VIrCoGe [P4mm] by r²SCAN → formation energy -0.09 eV per atom